Calculated properties

Task: estimate the r2SCAN meta-GGA result for orthorhombic ZrGeO4 [Cmmm].
Answer: calculated band gap 2.0 eV

Task: estimate the DFT (PBE) result for rhombohedral Ni3Pb2S2 [R-3m].
Answer: formation enthalpy -0.3 eV/atom

Q: What does MACE-MPA-0 (machine-learned potential) give for rhombohedral LaAlSc2O6 [R32]?
A: The lowest q = 0 optical phonon frequency ν_opt (minus sign if imaginary) is -175.8 cm^-1.

Task: estimate the r2SCAN meta-GGA result for orthorhombic CuO [Cmce] (remark: doubtful).
Answer: electronic density of states near the Fermi level (within about 0.2 eV) 0.770 states/eV per atom

Task: estimate the GFN1-xTB (tight binding) result for tetragonal Ti4CN [I-4m2] (-1% uniaxial deformation along [100]).
Answer: V/N 12 Å³/atom

Q: What does DFT (PBE) give for 4H-ZnS [P63mc] (ε_biax = +1.6% in the (0001) plane)?
A: The unit-cell edge length a is 3.914 Å, the length of lattice vector c is 12.49 Å, the density ρ is 3.905 g cm⁻³, the mean nearest-neighbour (NN) spacing is 2.367 Å, the min. S–1NN distance is 2.364 Å and the first-shell S bond distance (max.) is 2.384 Å.
Measurements on unstrained ZnS (4H, P63mc) find a = 3.82, c = 12.48 Å. Measurements on unstrained ZnS (phase not stated) find a density of 4.079 g/cm³ (300 K).

Task: estimate the DFT-LDA result for PtNiGeSi [Pmn21].
Answer: first-shell Si bond distance (max.) 2.475 Å

Task: estimate the DFT (PBEsol) result for rhombohedral Sc3GaO6 [R3].
Answer: electron effective mass 1.74 m_e

Q: What does DFT (PBEsol) give for tetragonal BaCaRu2O6 [I-42m]?
A: The electronic density of states near the Fermi level (within about 0.2 eV) is 0.579 states/eV per atom, the electron spin polarization in an energy window around EF is -12.56 % and the highest spin magnetic moment among all atomic sites is 1.101 μB.

Task: estimate the r2SCAN+D3(BJ) result for trigonal SnSTe [P3m1].
Answer: V/N 27 Å³/atom

Task: estimate the mBJ result for rhombohedral SiC3 [R3m] (ε_biax = -0.75% in the (0001) plane).
Answer: calculated band gap 2.2 eV

Task: estimate the DFT (PBE) result for ZrTiH2 [Pm].
Answer: electronic density of states near the Fermi level (within about 0.4 eV) 0.640 states/eV per atom